PBE run on NaFeO2 (sodium ferrite) in C2/m, -1% biaxial strain parallel to (100) finished: largest spin moment on one atom = 3.776 μB, energy relative to the unstrained cell = 1.602 meV/atom, mean in-plane stress, positive in tension = -2.135 GPa; vs experiment: unstrained NaFeO2 (β, Pna21): ordered moment 4.2 μB (for Fe, 290 K)
PBEsol run on WMoCo6 in P4/mmm finished: net moment = 0.16 μB/atom
r²SCAN+D3(BJ) run on AlB2N2P in Cm, -1% biaxial strain in the (001) plane finished: volume = 11.1 Å³/atom
PBE run on HfMnAl in Amm2 finished: largest spin moment on one atom = 2.340 μB